According to HSE06, the (100) surface of BaIrNiSi2 [I-4m2] (6.0 Å film) has a calculated electronic band gap of 0.00 eV.
According to AM05, a neutral Hf vacancy in HfZrNb2Sn2 [I4mm] (30-atom cell, from the pure elements) (remark: doubtful: it includes the strain energy of another functional's geometry) has a formation energy E$_{f}$ of 2.83 eV.
At the HSE06 level, a (11$\bar{2}$0)-oriented surface of W$_{2}$TiSiC$_{4}$ [P3m1] (8.0 Å thick film) shows a VBM depth below vacuum of 4.58 eV.
At the HSE06+D3(BJ) level, neutral V$_{In}$ (site 7 of 8) in In$_{8}$TeS$_{2}$Se$_{5}$ [P3m1] (48-atom supercell, referenced to the pure elements) (remark: doubtful: it includes the strain energy of another functional's geometry) shows a formation energy E$_{f}$ of 3.55 eV.